[HSE06 on r²SCAN geometries] non-crystalline InGaZnO4, O atom (bonded to 1 In, 1 Ga and 1 Zn; to 2 In, 1 Ga and 1 Zn without the defect; 2.95 Å from the defect) at an O vacancy (charge 0; the missing O was bonded to 2 In and 2 Zn; nearest metals In at 1.4 Å, Zn at 1.8 Å, In at 2.4 Å, Zn at 2.8 Å and In at 3.8 Å) (remark: such values missed their lab check; a learned potential made the glass): C_Q (e²qQ/h) of ¹⁷O = 4.97 MHz
[r²SCAN] alpha-quartz O2Si, F_i–C_O pair, charge +1, C1 symmetry, local vibrational mode: the highest of 2, mainly a stretch of F-C (remark: its lab check passed, but had no case like this): harmonic vibrational frequency = 1346 1/cm, harmonic vibrational wavenumber after ¹²C → ¹³C isotopic substitution of the defect's C = 1315 1/cm
[one-shot HSE06 on r²SCAN+rVV10 orbitals and geometries] a free-standing (011) film of 8 cation layers cut from polar orthorhombic (Pca21) HfO2, polar axis c, in-plane lattice relaxed, with areas as cut, with 1 × (OH⁻ added on the positive face and H⁺ added on the negative face) per 37 Å² cell (remark: not checked against measurements; sensitive to the arrangement of H; the k-mesh can miss a band edge): bulk-referenced electron affinity (positive polarization face) = 1.87 eV, electron affinity from the bulk CBM at the negative polar surface = 0.85 eV